First-principles data

At the DFT (PBEsol) level, a (0001) film of VSn2 (about 7 Å thick, with Al for the outermost Sn) (remark: doubtful) shows a density of states N(E) averaged over approximately E_F ± 0.2 eV of 0.882 states/eV per atom, an electron spin polarization in an energy window around E_F of 27.56 % and a highest spin moment of any atom of 2.369 μB.
According to DFT-LDA, the (100) face of orthorhombic Al3Ta2 (Fdd2) (6.8-Å-thick slab) has a density of states N(E) averaged over approximately E_F ± 0.2 eV of 0.531 states/eV per atom.
At the r2SCAN meta-GGA level, the (001) face of tetragonal O6Ta2Ti (P4_2/mnm) (13.3-Å-thick slab) shows a density of states N(E) averaged over approximately E_F ± 0.2 eV of 0.258 states/eV per atom, an electron spin polarization in an energy window around E_F of 85.45 % and a highest spin moment of any atom of 0.636 μB.
At the HSE06 hybrid DFT level, the (110) surface of Ta3W5 (P4/mmm) (11.3 Å film) shows a density of states N(E) averaged over approximately E_F ± 0.2 eV of 0.504 states/eV per atom.
According to DFT-LDA, a film with its surfaces parallel to the (11-20) planes of AlAuTi (about 9 Å thick, with indium in place of the outermost aluminum) has a density of states N(E) averaged over approximately E_F ± 0.2 eV of 0.924 states/eV per atom.
According to r2SCAN meta-GGA, the (100) face of tetragonal Al4Co2CuRu (I4/mmm) (9.8-Å-thick slab) has a density of states N(E) averaged over approximately E_F ± 0.2 eV of 0.352 states/eV per atom, an electron spin polarization in an energy window around E_F of -10.30 % and a highest spin moment of any atom of 1.331 μB.
According to DFT-LDA, the (010) face of orthorhombic IrNb2PdSi2 (Pmc2_1) (7.3-Å-thick slab) has a density of states N(E) averaged over approximately E_F ± 0.2 eV of 0.804 states/eV per atom.
At the optB86b-vdW level, monoclinic BaCuSn (C2/m) shows a density of states N(E) averaged over approximately E_F ± 0.2 eV of 0.606 states/eV per atom.
At the DFT-LDA level, the (100) face of orthorhombic O4TiW (P2_12_12) (7.0-Å-thick slab) (remark: doubtful: the average over energy may be far from the value at the Fermi level itself, and can even change the other way) shows a density of states N(E) averaged over approximately E_F ± 0.2 eV of 0.568 states/eV per atom.
At the r²SCAN+D3(BJ) level, a 2D sheet of monoclinic Cl3Tc (C2/m) (3L) shows a density of states N(E) averaged over approximately E_F ± 0.2 eV of 0.800 states/eV per atom.
At the r2SCAN meta-GGA level, monoclinic MgNa6Sn2 (C2/m) shows a density of states N(E) averaged over approximately E_F ± 0.2 eV of 0.050 states/eV per atom.
According to r2SCAN meta-GGA, the (100) face of orthorhombic Ga3Sr2 (Fdd2) (13.0-Å-thick slab) has a density of states N(E) averaged over approximately E_F ± 0.2 eV of 0.601 states/eV per atom.
At the r2SCAN meta-GGA level, the (11-20) face of rhombohedral GaHf2N (R3m) (9.5-Å-thick slab) shows a density of states N(E) averaged over approximately E_F ± 0.2 eV of 0.490 states/eV per atom.
At the r2SCAN meta-GGA level, the (101) surface of Sc4ZrRh5 (P4/mmm) (12.4 Å film) shows a density of states N(E) averaged over approximately E_F ± 0.2 eV of 0.635 states/eV per atom.
According to r2SCAN meta-GGA, cubic Co2SiZn (Fm-3m) (remark: doubtful: the average over energy may be far from the value at the Fermi level itself, and can even change the other way) has a density of states N(E) averaged over approximately E_F ± 0.2 eV of 0.595 states/eV per atom.
At the DFT (PBEsol) level, the (010) face of orthorhombic MoTaW2 (Imm2) (11.2-Å-thick slab) shows a density of states N(E) averaged over approximately E_F ± 0.2 eV of 0.641 states/eV per atom.
According to HSE06 hybrid DFT, the (010) face of orthorhombic AlTi (Pmma) (13.5-Å-thick slab) has a density of states N(E) averaged over approximately E_F ± 0.2 eV of 0.555 states/eV per atom.
At the HISS level, a (100) film of YCu2Si2 (about 8 Å thick, with Ag for the outermost Cu) shows a density of states N(E) averaged over approximately E_F ± 0.2 eV of 0.292 states/eV per atom.
According to r²SCAN+rVV10, the (001) surface of ScTiNi (Pnma) (7.3 Å film) has a density of states N(E) averaged over approximately E_F ± 0.2 eV of 1.083 states/eV per atom.
At the vdW-DF3-opt2 level, MgZnBi (C2/m) shows a density of states N(E) averaged over approximately E_F ± 0.2 eV of 0.263 states/eV per atom.
According to HSE06 hybrid DFT, the (110) surface of CaAgGe2 (Pnma) (9.2 Å film) (remark: doubtful) has a density of states N(E) averaged over approximately E_F ± 0.2 eV of 0.244 states/eV per atom.
At the optB88-vdW level, the (100) face of orthorhombic Ge2IrPd (Pmn2_1) (10.9-Å-thick slab) shows a density of states N(E) averaged over approximately E_F ± 0.2 eV of 0.354 states/eV per atom.
According to HSE06 hybrid DFT, the (10-10) face of trigonal AlCu4 (P-3m1) (9.1-Å-thick slab) has a density of states N(E) averaged over approximately E_F ± 0.2 eV of 0.255 states/eV per atom.
At the MS-B86bl level, the (100) surface of YB2C (Pbam) (10.0 Å film) shows a density of states N(E) averaged over approximately E_F ± 0.2 eV of 0.201 states/eV per atom.
According to HSE06+D3(BJ), a sheet of Ta2Mo3S5Se5 (Cm) (1 layer) has a density of states N(E) averaged over approximately E_F ± 0.2 eV of 0.280 states/eV per atom.
According to HISS, the (11-20) face of rhombohedral AgNiPt2 (R-3m) (5.5-Å-thick slab) has a density of states N(E) averaged over approximately E_F ± 0.2 eV of 0.172 states/eV per atom, an electron spin polarization in an energy window around E_F of -7.72 % and a highest spin moment of any atom of 1.512 μB.
According to r2SCAN meta-GGA, a film with its surfaces parallel to the (111) planes of Cl6K2Tc (about 11 Å thick, with rubidium in place of the outermost potassium) has a density of states N(E) averaged over approximately E_F ± 0.2 eV of 1.364 states/eV per atom.
At the r2SCAN meta-GGA level, the (11-20) face of rhombohedral CoFe2Ni4 (R3m) (6.2-Å-thick slab) shows a density of states N(E) averaged over approximately E_F ± 0.2 eV of 0.890 states/eV per atom, an electron spin polarization in an energy window around E_F of -63.42 % and a highest spin moment of any atom of 3.248 μB.
At the DFT (PBEsol) level, tetragonal C5HfTa3W (I4mm) shows a density of states N(E) averaged over approximately E_F ± 0.2 eV of 0.321 states/eV per atom, a Voigt–Reuss–Hill shear modulus of 216.2 GPa, an aggregate Young's modulus Y (VRH) of 532.9 GPa, an elastic tensor component C11 of 597.6 GPa, an elastic tensor component C12 of 264.4 GPa and an elastic tensor component C13 of 130.4 GPa.
At the r²SCAN+D3(BJ) level, the (110) face of tetragonal Ag4SbSn (P4/mmm) (7.8-Å-thick slab) shows a density of states N(E) averaged over approximately E_F ± 0.2 eV of 0.391 states/eV per atom.
At the vdW-DF3-opt2 level, the (110) surface of Mo3Cr (P4/mmm) (6.5 Å film) (remark: doubtful) shows a density of states N(E) averaged over approximately E_F ± 0.2 eV of 0.945 states/eV per atom.
According to r2SCAN meta-GGA, the (11-20) face of rhombohedral Ag2Al4Ga (R-3m) (6.0-Å-thick slab) has a density of states N(E) averaged over approximately E_F ± 0.2 eV of 0.286 states/eV per atom.